DFT results

According to r2SCAN with HSE06 band edges, O vacancy in Bi2TeO6 (space group P21/c) (site 4e at 0.14 0.09 0.22, in equilibrium with the phases into which the crystal would decompose) (remark: further charges may be stable) has a formation energy with Fermi level at valence band top (charge +2) of -1.77 eV, a formation energy with Fermi level at valence band top (charge +1) of 0.56 eV and a formation energy with Fermi level at valence band top (charge 0) of 2.60 eV.

At the r2SCAN with HSE06 band edges level, a Be antisite on the Sn site (Be_Sn) in chalcopyrite As2BeSn (space group I-42d) (at the chemical potential limit most favorable to the defect) (remark: further charges may be stable) shows a formation energy with Fermi level at valence band top (charge 0) of 1.51 eV, a formation energy with Fermi level at valence band top (charge -1) of 1.54 eV and a formation energy with Fermi level at valence band top (charge -2) of 1.66 eV.

At the r2SCAN with HSE06 band edges level, interstitial H in P2Te2O9 (space group Cc) (in the growth that favours it most) shows a formation energy with Fermi level at valence band top (charge +1) of -1.88 eV, a formation energy with Fermi level at valence band top (charge 0) of 2.13 eV and a formation energy with Fermi level at valence band top (charge -1) of 5.35 eV.

At the r2SCAN+rVV10 with HSE06 band edges level, a Ba vacancy defect (Vac_Ba) in monoclinic Ba2P2S6 (space group P21/c) (at the chemical potential limit most favorable to the defect) shows a formation energy with Fermi level at valence band top (charge 0) of 3.38 eV and a formation energy with Fermi level at valence band top (charge -2) of 4.31 eV.

According to r2SCAN with HSE06 band edges, substitutional Ho on the Ge site in GeS2 (space group I-42d) (under the most favorable growth conditions for the defect) (remark: further charges may be stable) has a formation energy with Fermi level at valence band top (charge +2) of 1.24 eV, a formation energy with Fermi level at valence band top (charge +1) of 1.94 eV and a formation energy with Fermi level at valence band top (charge -1) of 3.60 eV.

At the r2SCAN with HSE06 band edges level, interstitial O in TmMoO4F (space group C2/m) (in the growth that favours it most) (remark: further charges may be stable) shows a formation energy with Fermi level at valence band top (charge +2) of 0.77 eV, a formation energy with Fermi level at valence band top (charge +1) of 1.18 eV, a formation energy with Fermi level at valence band top (charge 0) of 2.42 eV, a formation energy with Fermi level at valence band top (charge -1) of 5.59 eV and a formation energy with Fermi level at valence band top (charge -2) of 8.59 eV.

At the r2SCAN+rVV10 with HSE06 band edges level, a S antisite on the W site (S_W) in tungstenite (S2W) (space group P63/mmc) (at the chemical potential limit most favorable to the defect) shows a formation energy with Fermi level at valence band top (charge +2) of 4.16 eV, a formation energy with Fermi level at valence band top (charge +1) of 3.83 eV, a formation energy with Fermi level at valence band top (charge 0) of 3.45 eV, a formation energy with Fermi level at valence band top (charge -1) of 4.33 eV and a formation energy with Fermi level at valence band top (charge -2) of 5.87 eV.

According to r2SCAN with HSE06 band edges, Si at the B position (Si_B) in H-BLaO3 (space group P21/m) (at the chemical potential limit most favorable to the defect) has a formation energy with Fermi level at valence band top (charge +1) of -1.98 eV, a formation energy with Fermi level at valence band top (charge 0) of 1.99 eV and a formation energy with Fermi level at valence band top (charge -1) of 5.62 eV.